Crystal, System, Theory, Remark, Quadrupole coupling C_Q of ¹⁷O [MHz], Field-gradient asymmetry η
amorphous InGaZnO4 (cooled at 3 K/ps), "O atom (bonded to 1 In and 2 Ga; 3.15 Å from the defect) at an O vacancy holding one H (charge +1; as H on metal; the missing O was bonded to 2 Ga and 1 Zn; nearest metals Ga at 1.7 Å, Zn at 1.8 Å, Ga at 2.1 Å, Zn at 3.6 Å and In at 3.6 Å)", r²SCAN, such values missed their lab check; a learned potential made the glass; includes a lasting rearrangement of the glass, 4.82, 0.54